First-principles data

| Crystal | Space group | Functional | Result | measured |
|---|---|---|---|---|
| CoMn2Ba2As2O2 | I4/mmm | r2SCAN | ρ_calc 5.90 g cm⁻³; cohesive energy per atom 4.39 eV atom⁻¹ | - |
| AuMn2 | C2/c | r2SCAN | ρ_calc 10.83 g cm⁻³; signed distance to the hull of all other phases (positive above) 90 meV atom⁻¹; cohesive energy per atom 3.55 eV atom⁻¹; D(EF) 0.35 per eV per atom | - |
| C7N2S2F5 | C2/c | r²SCAN+D4 | ρ_calc 2.12 g cm⁻³; signed distance to the hull of all other phases (positive above) 349 meV atom⁻¹ | - |
| TaLaSr2O6 | P21/c | r²SCAN+rVV10 | ρ_calc 6.58 g cm⁻³; signed distance to the hull of all other phases (positive above) 8 meV atom⁻¹; cohesive energy per atom 6.78 eV atom⁻¹ | - |
| BaSi2O5 | Cmc21 | PBE | ρ_calc 3.51 g cm⁻³; cohesive energy per atom 6.20 eV atom⁻¹ | BaSi2O5 (orthorhombic, Pnma): density 3.7 g/cm³ (298 K) |
| Rb3YF6 | I4/mmm | r2SCAN | ρ_calc 3.25 g cm⁻³; signed distance to the hull of all other phases (positive above) 113 meV atom⁻¹; cohesive energy per atom 4.62 eV atom⁻¹ | - |
| SnTlI3 | Cmcm | r2SCAN | ρ_calc 5.71 g cm⁻³; signed distance to the hull of all other phases (positive above) -4 meV atom⁻¹; cohesive energy per atom 2.45 eV atom⁻¹ | - |
| Ni | Fm-3m | r2SCAN | ρ_calc 9.26 g cm⁻³; cohesive energy per atom 4.65 eV atom⁻¹; D(EF) 1.179 per eV per atom | density 8.9 g/cm³ (fibre), cohesive energy 429 kJ/mol (heat of atomisation) |
| CuLiK2Te2 | P-4m2 | r²SCAN+rVV10 | ρ_calc 4.05 g cm⁻³; signed distance to the hull of all other phases (positive above) 34 meV atom⁻¹; cohesive energy per atom 3.04 eV atom⁻¹ | - |
| shortite Na2Ca2C3O9 | - | PBE | ρ_calc 2.53 g cm⁻³; signed distance to the hull of all other phases (positive above) -8 meV atom⁻¹; cohesive energy per atom 5.68 eV atom⁻¹ | density 2.61 g/cm³ (shortite, 298 K, X-ray) |
| Ag3SbS3 | P63 | r²SCAN+rVV10 | ρ_calc 5.46 g cm⁻³; cohesive energy per atom 3.15 eV atom⁻¹ | Ag3SbS3 (pyrargyrite, R3c): density 5.85 g/cm³ (298 K) |
| Fe3AlO6 | R3 | r2SCAN | ρ_calc 5.01 g cm⁻³; signed distance to the hull of all other phases (positive above) 37 meV atom⁻¹; cohesive energy per atom 5.52 eV atom⁻¹ | - |
| BiAuCa2 | Fm-3m | PBE | ρ_calc 7.30 g cm⁻³; cohesive energy per atom 3.19 eV atom⁻¹; D(EF) 0.01 per eV per atom | - |
| BiCaK | F-43m | r²SCAN+rVV10 | ρ_calc 3.95 g cm⁻³; signed distance to the hull of all other phases (positive above) 147 meV atom⁻¹; cohesive energy per atom 2.62 eV atom⁻¹ | - |
| Cs2NbHO3 | Cm | r2SCAN | ρ_calc 5.15 g cm⁻³; signed distance to the hull of all other phases (positive above) 29 meV atom⁻¹ | - |
| AlCu | Pm-3m | r2SCAN | ρ_calc 5.82 g cm⁻³; cohesive energy per atom 3.91 eV atom⁻¹; D(EF) 0.26 per eV per atom | AlCu (η, C2/m): density 5.31 g/cm³ |
| PdLi6Br8 | Pmmm | r2SCAN | ρ_calc 3.78 g cm⁻³; signed distance to the hull of all other phases (positive above) 38 meV atom⁻¹; cohesive energy per atom 3.06 eV atom⁻¹ | - |
| FeBaO2 | Cmcm | r²SCAN+U | ρ_calc 5.42 g cm⁻³; signed distance to the hull of all other phases (positive above) 52 meV atom⁻¹ | - |
| KOH·4H2O | P21/c | r²SCAN+rVV10 | ρ_calc 1.62 g cm⁻³; signed distance to the hull of all other phases (positive above) -4 meV atom⁻¹; cohesive energy per atom 3.60 eV atom⁻¹ | - |
| VZnF4 | Cmmm | r²SCAN+U | ρ_calc 4.43 g cm⁻³; signed distance to the hull of all other phases (positive above) 3 meV atom⁻¹ | - |
| CdTbCsSe3 | Cmcm | r2SCAN | ρ_calc 5.52 g cm⁻³; signed distance to the hull of all other phases (positive above) -8 meV atom⁻¹ | density 5.682 g/cm³ (orthorhombic, 153 K, X-ray density) |
| AuYBa2O4 | P4/mmm | r2SCAN | ρ_calc 6.47 g cm⁻³ | - |
| AsBrCl4 | P-43m | rev-vdW-DF2 | ρ_calc 2.40 g cm⁻³; signed distance to the hull of all other phases (positive above) 113 meV atom⁻¹ | - |
| NbFe2MnO6 | P1 | r2SCAN | ρ_calc 5.42 g cm⁻³; cohesive energy per atom 5.71 eV atom⁻¹ | - |